ThCr2Si2-type BaPd2As2, (100) slab, film thickness 6.8 Å by PW91 -> work function 3.49 eV
HfTiVN3 (space group P3m1), neutral vacant Hf site (Va(Hf)), 24-site supercell by PBEsol -> density of states within about 0.4 eV of the Fermi energy 0.392 states/eV per atom, net μ_spin per cell 0.000 Bohr magnetons, maximum site-projected spin moment 0.001 Bohr magnetons
Sc2GeSiO7 (space group Cm) by PBEsol -> calculated energy gap 4.47 eV
ordered AlSe0.75S0.25 (space group P3m1), Pb substitutional on Al (Pb(Al)) (site 2 of 4), (0001)-oriented, in-plane biaxial strain of +3%, 1 of 16 sites doped by r²SCAN+D3(BJ) -> calculated widest DOS gap near the Fermi level EF 0.946 eV, calculated energy gap between occupied and unoccupied states 0.000 eV